compound & space group & functional & remark & result \\
\hline
Rb2AgNbS4 & Fddd & r2SCAN+rVV10 & - & centre of gravity of the occupied S 3p states with respect to the top of the valence band -1.95 eV \\
InAg$_2$Sc$_3$ & No. 123 & DFT (r2SCAN) & - & per-atom electron population of the occupied In(5p) states 2.6; centroid of the occupied In 5p PDOS (E$_F$ = 0) -2.51 eV \\
Ni$_7$Tb$_3$B$_2$ & No. 194 & DFT (r2SCAN) & 4f levels left out & calculated band gap 0.00 eV \\
Ru$_2$PdO$_6$ & No. 150 & DFT (r2SCAN) & - & DOS at the Fermi level 0.33 per eV per atom \\
Zr$_3$Hf$_2$Sc & No. 189 & DFT (r2SCAN) & metallic, and in good metals electrons carry most of the heat & Pugh's ratio B/G 1.79; longitudinal sound velocity 4.47 km s⁻¹; transverse speed of sound 2.53 km s⁻¹; Debye-averaged speed of sound 2.81 km s⁻¹; Debye temperature T$_D$ 294 K; theoretical minimum κ$_L$ 0.65 W/(m K) \\
In$_2$MgSr$_3$ & No. 123 & DFT (r2SCAN) & - & CIELAB lightness L* 83; colour parameter a* -1; CIELAB b* 4; CIELAB chroma C* 4 \\
Au6Zn & P4/mmm & DFT (r2SCAN) & - & reflectivity for light of wavelength 450 nm 51 %; reflectivity for light of wavelength 550 nm 70 %; reflectivity for light of wavelength 633 nm 80 %; reflectivity for light of wavelength 650 nm 82 % \\
W$_2$Nb & No. 69 & DFT (r2SCAN) & - & formation energy per atom -0.05 eV atom⁻¹ \\
La2Zr2O5Te2 & I4/mmm & hybrid DFT (HSE06) & - & calculated band gap 1.73 eV \\
Mg$_3$P$_2$ & No. 164 & DFT (r2SCAN) & - & NN Mg–P separation 2.52 Å \\
Sn$_3$AlTi$_5$ & No. 193 & DFT (r2SCAN) & - & N(E$_F$) with SOC 0.61 per eV per atom \\
CuPt$_4$La$_2$Si$_3$ & No. 115 & DFT (r2SCAN) & - & reflectivity for light of wavelength 450 nm 46 %; reflectivity for light of wavelength 550 nm 45 %; reflectivity for light of wavelength 633 nm 48 %; reflectivity for light of wavelength 650 nm 48 % \\